Calculated properties

Calculations on a Cl atom (in Cl2HSi; bonded to Si) of reacted SiHCl3 (split into Cl2HSi (on N and Si) and Cl (on Si)) on bare β-Si3N4(0001) (coverage 0.67 per nm²) with r²SCAN+rVV10 (remark: the surface is metastable, as it has a lower form; other products may be lower) yield a Cl–Si bond length of 2.02 Å and a vertical distance above the highest heavy atom of the adsorbate-free surface of 2.8 Å. Calculations on a Cl atom (in ClHSi; bonded to Si; accepting an H bond from O) of the adsorbed product of the step O-H* + O-SiHCl2* → (O)2SiHCl* + HCl (earlier: SiHCl3 binds at O-H and loses Cl as HCl) on hydroxylated α-Al2O3(0001), with 15.3 bridging OH per nm² (coverage 0.73 per nm²) with r²SCAN+rVV10 (remark: the product may have lower forms) yield a Cl–Si bond length of 2.19 Å, a H···A distance as acceptor A in O–H···A of 2.10 Å and a vertical distance above the highest heavy atom of the adsorbate-free surface of 2.5 Å.